First-principles data

rev-vdW-DF2 gives SiFI2 adsorbed on Si-terminated NiSi2(111) a net QTAIM charge on the adsorbate of -0.21 e, an adsorption-induced work function change at a coverage of one adsorbate per 1.15 nm² of 0.19 eV and an upper end of the adsorbate's harmonic vibrational spectrum of 821 cm^-1.
rev-vdW-DF2 predicts that SiF₃/TaSi₂(10-12) (Si-terminated) has a net QTAIM charge on the adsorbate of -0.41 e, an adsorption-induced work function change at a coverage of one adsorbate per 1.53 nm² of 0.58 eV and an upper end of the adsorbate's harmonic vibrational spectrum of 841 cm^-1.
r2SCAN+rVV10 predicts that O3 adsorbed on Ir(111), with a quarter layer of O in fcc hollows (2×2) (coverage 0.98 per nm², intact) (remark: at best metastable, as a reacted form is lower in r2SCAN+rVV10) has a net atoms-in-molecules (Bader) charge on the adsorbate of -0.78 e and an adsorbate-induced work-function shift, Δφ of 0.17 eV.
r2SCAN+rVV10 gives GeH2 adsorbed on hydroxylated α-Al2O3(0001), with 15.3 bridging OH per nm² (coverage 0.73 per nm², intact) a net atoms-in-molecules (Bader) charge on the adsorbate of -0.05 e and a change in vacuum level on adsorption of 0.60 eV.
rev-vdW-DF2 gives Co(cyclo[CCHCHCHCH])(CO)2 adsorbed on Co(0001) (remark: some starts fell apart, so it may be short-lived) a net QTAIM charge on the adsorbate of -1.17 e, an adsorption-induced work function change at a coverage of one adsorbate per 1.33 nm² of -0.26 eV and an upper end of the adsorbate's harmonic vibrational spectrum of 3085 cm^-1.
rev-vdW-DF2 predicts that AlBr₂/Al₃Ti(110) (Al-terminated) has a net QTAIM charge on the adsorbate of -0.73 e, an adsorption-induced work function change at a coverage of one adsorbate per 1.4 nm² of 0.23 eV and an upper end of the adsorbate's harmonic vibrational spectrum of 339 cm^-1.
rev-vdW-DF2 predicts that SiFI adsorbed on Si-terminated C54-TiSi2(111) (remark: some starts fell apart, so it may be short-lived) has a net QTAIM charge on the adsorbate of -0.26 e, an adsorption-induced work function change at a coverage of one adsorbate per 1.36 nm² of 0.20 eV and an upper end of the adsorbate's harmonic vibrational spectrum of 786 cm^-1.
r2SCAN+rVV10 gives B(OiPr)3 adsorbed on bare Cu(111) (adsorbed as the whole molecule, 0.67 per square nanometre) a net atoms-in-molecules (Bader) charge on the adsorbate of -0.09 e and an adsorbate-induced work-function shift, Δφ of -0.72 eV.
r2SCAN+rVV10 gives SiBr₄ adsorbed on the clean, buckled-dimer Ge(100)-p(2×2) surface (adsorbed as the whole molecule, 0.78 per square nanometre) (remark: at best metastable, as a reacted form is lower in r2SCAN+rVV10) a net atoms-in-molecules (Bader) charge on the adsorbate of 0.00 e and a change in vacuum level on adsorption of -0.32 eV.
rev-vdW-DF2 gives Ru(tmm)(CO) adsorbed on Ru(10-11) (tmm: trimethylenemethane) a net QTAIM charge on the adsorbate of -0.76 e, an adsorption-induced work function change at a coverage of one adsorbate per 0.93 nm² of -0.43 eV and an upper end of the adsorbate's harmonic vibrational spectrum of 3024 cm^-1.
r2SCAN+rVV10 predicts that atomic Cl adsorbed on fluorinated bixbyite In2O3(111), with 10.1 F per nm² (θ = 0.56 nm⁻²) (remark: distant slab atoms move, so it may depend on the cell's size; one of several forms of this termination) has a net atoms-in-molecules (Bader) charge on the adsorbate of -0.32 e, a change in vacuum level on adsorption of -0.15 eV and a magnitude of the net Hirshfeld spin moment on the adsorbate of 0.42 Bohr magnetons.
r2SCAN+rVV10 predicts that HfCl₄ adsorbate on hexagonal La₂O₃(0001) bearing 10.0 OH per nm² from hydroxylation (adsorbed as the whole molecule, 0.83 per square nanometre) (remark: one of several forms of this termination; the surface is metastable, as it has a lower form; a bond of the surface opens) has a net atoms-in-molecules (Bader) charge on the adsorbate of -0.33 e and a change in vacuum level on adsorption of 2.05 eV.
rev-vdW-DF2 predicts that CH₃NHCH₂ on δ-Ni₂Si(100), Ni-terminated, in the b < a < c axis setting has a net QTAIM charge on the adsorbate of -0.14 e, an adsorption-induced work function change at a coverage of one adsorbate per 1.05 nm² of -0.73 eV and an upper end of the adsorbate's harmonic vibrational spectrum of 3335 cm^-1.
rev-vdW-DF2 predicts that adsorbed BBB on the Ru/Si-terminated (110) surface of CsCl-type RuSi (remark: the surface itself rearranges) has a net QTAIM charge on the adsorbate of -1.72 e, an adsorption-induced work function change at a coverage of one adsorbate per 0.97 nm² of 0.01 eV and an upper end of the adsorbate's harmonic vibrational spectrum of 1129 cm^-1.
r2SCAN+rVV10 predicts that H2S adsorbed on bare CoSi2(111), ending in a Si-Co-Si trilayer (coverage 0.91 per nm², intact) (remark: at best metastable, as a reacted form is lower in r2SCAN+rVV10) has a net atoms-in-molecules (Bader) charge on the adsorbate of 0.07 e and an adsorbate-induced work-function shift, Δφ of -0.60 eV.
r2SCAN+rVV10 predicts that HNMe2 adsorbed on hydroxylated wurtzite ZnO(0001), with 5.6 bridging OH per nm² (adsorbed as the whole molecule, 0.92 per square nanometre) (remark: the slab has an unscreened polarization field; a bond of the surface opens) has a net atoms-in-molecules (Bader) charge on the adsorbate of 0.05 e and a change in vacuum level on adsorption of -0.14 eV.